When Lu<sub>2</sub>ZrO<sub>5</sub> (Cmcm) is calculated with HSEsol, the calculated minimum direct band gap is 5.86 eV, the volumetric mass density is 7.38 g/cc and the decomposition energy ΔE<sub>d</sub> (compound minus competing phases) is 37 meV per atom. We ran HSE06 on silicon tetrafluoride (I-43m) and found that its calculated minimum direct band gap is 10.73 eV. When TiV<sub>2</sub>O<sub>4</sub> (Cmmm) is calculated with HSE06, the calculated minimum direct band gap is 1.66 eV, the volumetric mass density is 4.61 g/cc and the decomposition energy ΔE<sub>d</sub> (compound minus competing phases) is 49 meV per atom. When quartz-type gallium arsenate is calculated with HSE06, the calculated minimum direct band gap is 5.49 eV and the bandgap calculated with spin–orbit coupling (SOC) is 5.41 eV. We ran HSE06 on PbSe3 (P21/m) and found that its calculated minimum direct band gap is 0.34 eV and its bandgap calculated with spin–orbit coupling (SOC) is 0.14 eV. We ran HSE06 on sodium ditungstate (Cmc2<sub>1</sub>) and found that its calculated minimum direct band gap is 3.92 eV, its volumetric mass density is 6.26 g/cc and its decomposition energy ΔE<sub>d</sub> (compound minus competing phases) is 25 meV per atom. When Hg<sub>3</sub>BeTe<sub>4</sub> (I-42m) is calculated with HSE06, the calculated minimum direct band gap is 0.80 eV and the bandgap calculated with spin–orbit coupling (SOC) is 0.50 eV. We ran HSE06 on Sb<sub>3</sub>AsTe<sub>6</sub> (R3m) and found that its calculated minimum direct band gap is 0.60 eV and its bandgap calculated with spin–orbit coupling (SOC) is 0.25 eV. When Pb<sub>5</sub>Bi<sub>2</sub>S<sub>8</sub> (P-3m1) is calculated with r2SCAN, the calculated minimum direct band gap is 0.79 eV. When LaIn<sub>3</sub>S<sub>6</sub> (P2<sub>1</sub>/m) is calculated with HSE06, the calculated minimum direct band gap is 2.05 eV and the bandgap calculated with spin–orbit coupling (SOC) is 2.00 eV. When TaMo<sub>2</sub>O<sub>6</sub> (P4<sub>2</sub>/mnm) is calculated with HSE06, the calculated minimum direct band gap is 1.18 eV. When MgBe2Se3 (Cmc21) is calculated with HSE06, the calculated minimum direct band gap is 4.45 eV, the bandgap calculated with spin–orbit coupling (SOC) is 4.23 eV, the volumetric mass density is 3.91 g/cc and the decomposition energy ΔE<sub>d</sub> (compound minus competing phases) is 33 meV per atom. When wolframite InTaO4 (P2/c) is calculated with r2SCAN, the calculated minimum direct band gap is 4.43 eV. When tin sesquioxide (P2<sub>1</sub>/c) is calculated with HSE06, the calculated minimum direct band gap is 2.65 eV, the bandgap calculated with spin–orbit coupling (SOC) is 2.62 eV, the volumetric mass density is 6.18 g/cc and the decomposition energy ΔE<sub>d</sub> (compound minus competing phases) is 10 meV per atom. We ran HSE06 on PbSb2O6-type strontium metaantimonate and found that its calculated minimum direct band gap is 5.11 eV. We ran HSE06 on Ag2CdSnTe4 (I-42m) and found that its calculated minimum direct band gap is 0.59 eV. We ran HSE06 on MgMo<sub>2</sub>O<sub>4</sub> (Fd-3m) and found that its calculated minimum direct band gap is 2.62 eV and its volumetric mass density is 5.71 g/cc. We ran HSE06 on Cu<sub>2</sub>SnSeS<sub>2</sub> (Cmc2<sub>1</sub>) and found that its calculated minimum direct band gap is 0.59 eV and its bandgap calculated with spin–orbit coupling (SOC) is 0.59 eV. We ran HSE06 on RbGdO2 (R-3m) and found that its calculated minimum direct band gap is 4.99 eV and its bandgap calculated with spin–orbit coupling (SOC) is 4.96 eV. We ran HSE06 on BiCd<sub>2</sub>AlO<sub>6</sub> (P2<sub>1</sub>/c) and found that its calculated minimum direct band gap is 2.07 eV. When LaBr<sub>2</sub>F (Pnma) is calculated with HSE06, the calculated minimum direct band gap is 4.86 eV and the bandgap calculated with spin–orbit coupling (SOC) is 4.72 eV. We ran HSE06 on Li<sub>3</sub>WO<sub>4</sub> (P2/c) and found that its calculated minimum direct band gap is 1.28 eV and its bandgap calculated with spin–orbit coupling (SOC) is 0.96 eV. When Mg<sub>2</sub>SnSiAs<sub>4</sub> (I-4) is calculated with HSE06, the calculated minimum direct band gap is 1.90 eV. We ran r²SCAN+U on Cr7(PO4)6 (P-1) and found that its calculated minimum direct band gap is 0.69 eV. We ran HSE06 on Ba<sub>4</sub>In<sub>6</sub>O<sub>13</sub> (Iba2) and found that its calculated minimum direct band gap is 1.65 eV and its bandgap calculated with spin–orbit coupling (SOC) is 1.65 eV. We ran HSE06 on NaInS<sub>2</sub> (Pna2<sub>1</sub>) and found that its calculated minimum direct band gap is 3.17 eV. We ran r2SCAN on Bi5Al3Br12 (R-3c) and found that its calculated minimum direct band gap is 1.83 eV and its bandgap calculated with spin–orbit coupling (SOC) is 1.46 eV. When Pr<sub>3</sub>Re<sub>2</sub>O<sub>9</sub> (P-1) is calculated with HSE06 (remark: 4f levels left out), the calculated minimum direct band gap is 1.32 eV. When Sc<sub>2</sub>GeO<sub>5</sub> (C2/c) is calculated with HSE06, the calculated minimum direct band gap is 5.96 eV. When Ag<sub>2</sub>HgGeTe<sub>2</sub>Se<sub>2</sub> (C2) is calculated with HSE06+D3, the calculated minimum direct band gap is 0.64 eV, the bandgap calculated with spin–orbit coupling (SOC) is 0.48 eV, the volumetric mass density is 6.79 g/cc and the decomposition energy ΔE<sub>d</sub> (compound minus competing phases) is 44 meV per atom. When MgGeTeO<sub>6</sub> (P-31c) is calculated with HSE06, the calculated minimum direct band gap is 4.83 eV. We ran HSE06 on NaAlTe<sub>3</sub> (P2<sub>1</sub>/c) and found that its calculated minimum direct band gap is 1.53 eV and its bandgap calculated with spin–orbit coupling (SOC) is 1.47 eV.